| crystal | space group | system | functional | remark | result |
|---|---|---|---|---|---|
| marcasite FeTe2 | Pnnm | (001) surface, 11.5 Å film | DFT-PBEsol | doubtful | mean nearest-neighbour distance 2.445 Å; film thickness (nucleus to nucleus) 9.657 Å; shortest interatomic distance d$_{min}$ 2.374 Å |
| vanadium dioxide(R) | - | (100) surface, film 4.6 angstroms in thickness | DFT-PBE | - | mean nearest-neighbour distance 1.803 Å; film thickness (nucleus to nucleus) 4.199 Å; shortest interatomic distance d$_{min}$ 1.799 Å |
| 2H epsilon-gallium selenide | - | two-dimensional structure, thickness of 2 layers | PBE+D3(BJ) | - | mean nearest-neighbour distance 2.462 Å; out-of-plane distance between the outermost atoms 12.76 Å; average spacing between adjacent layers 7.947 Å |
| trigonal Te | P3121 | (0001) surface, 6.0 Å film | DFT (LDA) | - | mean nearest-neighbour distance 3.009 Å; film thickness (nucleus to nucleus) 3.438 Å; shortest interatomic distance d$_{min}$ 3.009 Å |
| ordered Hf$_{0.5}$Ti$_{0.5}$GeSi(110) surface | #22 | film 8.6 angstroms in thickness | DFT-PBEsol | - | mean nearest-neighbour distance 2.552 Å; film thickness (nucleus to nucleus) 7.839 Å; shortest interatomic distance d$_{min}$ 2.433 Å |
| PdNiGe | Pmn21 | (100) surface, 5.8 Å film | DFT-PBEsol | - | mean nearest-neighbour distance 2.399 Å; film thickness (nucleus to nucleus) 4.176 Å; shortest interatomic distance d$_{min}$ 2.296 Å |
| CuAl(10$\bar{1}$0) surface | #166 | film 4.8 angstroms in thickness | DFT-PBE | - | mean nearest-neighbour distance 2.494 Å; film thickness (nucleus to nucleus) 4.099 Å; shortest interatomic distance d$_{min}$ 2.486 Å |
| ordered Ta$_{0.5}$Nb$_{0.5}$N(11$\bar{2}$0) surface | #187 | film 5.9 angstroms in thickness | DFT-PBE | - | mean nearest-neighbour distance 2.114 Å; film thickness (nucleus to nucleus) 4.240 Å; shortest interatomic distance d$_{min}$ 2.047 Å |
| AgKSiO$_{3}$(001) surface | #15 | film 10.0 angstroms in thickness | DFT-PBEsol | - | mean nearest-neighbour distance 1.860 Å; film thickness (nucleus to nucleus) 10.45 Å; shortest interatomic distance d$_{min}$ 1.594 Å |
| Bi2SSeTe | R3m | sheet, 3 layers | PBE+D3(BJ) | - | mean nearest-neighbour distance 2.896 Å; out-of-plane distance between the outermost atoms 26.26 Å; average spacing between adjacent layers 9.552 Å |
| Ru$_{2}$NbTi(110) surface | #123 | film 6.6 angstroms in thickness | DFT-PBE | - | mean nearest-neighbour distance 2.652 Å; film thickness (nucleus to nucleus) 4.568 Å; shortest interatomic distance d$_{min}$ 2.593 Å |
| PdPtSi$_{2}$(100) surface | #31 | film 5.3 angstroms in thickness | DFT-PBEsol | - | mean nearest-neighbour distance 2.383 Å; film thickness (nucleus to nucleus) 3.402 Å; shortest interatomic distance d$_{min}$ 2.364 Å |